DFT results

We ran DFT (r2SCAN) on ordered In0.75Ga0.25 (Cmmm) and found that its DOS within ~0.2 eV of EF is 0.382 states/eV per atom. We ran PBE0 on Cu2O (Pn-3m) (-1.2% biaxial strain in the (110) plane) and found that its theoretical Eg (direct) is 2.848 eV. Experiment gives unstrained Cu2O (cubic, Pn-3m) a band gap of 2.17 eV (298 K). We ran DFT (LDA) on 3C-SiC (F-43m) and found that its theoretical Eg (direct) is 4.498 eV. Experiment gives SiC (F-43m) a smallest direct gap of 6.0 eV (3C, 298 K). When CuCo3 (R-3m) is calculated with SevenNet-0 (machine-learned potential), the elastic modulus C44 is 15.17 GPa and the polycrystalline Poisson's ratio ν (Hill average) is 0.391. When Cs2TlCoF6 (C2/m) is calculated with PBE+U, the heat of formation is -2.57 eV/atom. When Pb3Se2Te (C2/m) is calculated with PET-OMat-S (machine-learned potential), the average volume per atom is 31.8 A^3/atom. When rubidium ozonide (I4/mcm) is calculated with SevenNet-l3i5 (machine-learned potential), the bulk elastic modulus is 14 GPa. We ran GW (G0W0 from PBE) on NaNbN2 (R-3m) and found that its theoretical Eg (direct) is 2.057 eV. When a two-dimensional crystal of tungsten disulphide (uniaxial strain of +2% in the sheet plane, transverse to the shortest primitive vector, no Poisson relaxation) is calculated with DFT-PBE, the lowest q = 0 optical phonon frequency ν_opt (minus sign if imaginary) is 283.4 cm⁻¹. We ran RPBE on ordered GeS0.5Se0.25Te0.25 (Cm) (uniaxial strain ε = +1.5% along [001]) (remark: doubtful: it relaxed to a cell whose proportions differ from the given one's by over 8%) and found that its theoretical energy band gap is 0.52 eV. We ran hybrid DFT (HSE06) on zinc-blende CdS (F-43m) and found that its theoretical Eg (direct) is 1.871 eV. Experiment gives CdS (F-43m) a band gap of 2.4 eV (sphalerite). When L12-ordered Fe3Pd (3 GPa, relaxed from P4/mmm) is calculated with DFT-PBE, the DOS within ~0.2 eV of EF is 1.097 states/eV per atom, the average band velocity magnitude at EF is 2.850 10⁵ m/s, the near-EF spin polarization is -75.29 %, the max. atomic spin moment ms is 2.699 μB and the relative enthalpy ΔH vs. the Pm-3m polymorph is 0.01 meV/atom. We ran r2SCAN+rVV10 on ordered PbZr0.5Ti0.5O3 (P4mm) (+2.4% biaxial strain in (001), no Poisson relaxation) and found that its theoretical energy band gap is 2.11 eV. When PbZn4S5 (I-4m2) (in the CdZn4S5 lattice) is calculated with DFT-PBEsol, the electron effective mass m* is 0.81 m0. We ran DFT-PBEsol on CaAl2HfO6 (I-42m) and found that its electron effective mass m* is 1.04 m0. When TiVO4 (Pc) is calculated with PET-OMat-S (machine-learned potential) (remark: without LO-TO splitting), the highest optical phonon frequency at Γ is 755 cm⁻¹.